Within TPSSh, Cd2MgS2Te (space group P3m1, No. 156) is found to have a theoretical Eg^dir of 0.927 eV.